monoclinic Li2PbO3 (C2/c), (010) slab, 9.3 Å thick | HSE06 | surface energy 1.4 J/m2
tetragonal YZn2Ga2 (I4/mmm), (100) slab, 12.1 Å thick | PBEsol (remark: doubtful: the cells may differ in a second way, such as a distortion that only some of them made, so their differences needn't come from the stated change) | surface energy 1.2 J/m2
Mg5In4Al (P4/mmm), (110) surface, 8.9 Å film | r²SCAN | surface energy 0.7 J/m2
Zr2Si (I4/mmm), (100) surface, 7.7 Å film | HSE06 (remark: doubtful: it includes the strain energy of another functional's geometry) | surface energy 2.0 J/m2
tetragonal Ga6Sn (P4/nbm), (101) slab, 4.7 Å thick | PBEsol | surface energy 0.6 J/m2
Pt5In (Cmmm), (010) surface, 6.0 Å film | HSE06 (remark: doubtful: it includes the strain energy of another functional's geometry) | surface energy 1.9 J/m2
TaPd3 (Pmmn), (001) surface, 4.8 Å film | PBEsol | surface energy 1.9 J/m2
cubic FeCoGaSi (F-43m), (110) slab, 5.9 Å thick | HSE06 (remark: doubtful: it includes the strain energy of another functional's geometry) | surface energy 1.9 J/m2
trigonal Hf2CN4 (P-3m1), (10-11) slab, 14.2 Å thick | HSE06 | surface energy 1.0 J/m2
PdNiZnIn (F-43m), (110) surface, 8.7 Å film | r²SCAN | surface energy 1.1 J/m2
tetragonal TiCo8 (I4/mmm), (101) slab, 9.5 Å thick | r²SCAN (remark: doubtful) | surface energy 2.6 J/m2
hexagonal TaAu5 (P-62m), (10-10) slab, 12.8 Å thick | r2SCAN+SOC (remark: doubtful: it includes the strain energy of another functional's geometry) | surface energy 1.4 J/m2
trigonal KLi2LuSb2 (P-3m1), (11-20) slab, 9.2 Å thick | PBEsol | surface energy 0.5 J/m2
TiMnRh2 (P4/mmm), (110) surface, 8.7 Å film | SevenNet-l3i5 (machine-learned potential) | surface energy 1.5 J/m2
Pt5Ni7 (C2/m), (001) surface, 16.4 Å film | r²SCAN (remark: doubtful) | surface energy 2.4 J/m2
hexagonal CaZnOS (P6_3mc), (11-20) slab, 3.7 Å thick | r²SCAN | surface energy 0.7 J/m2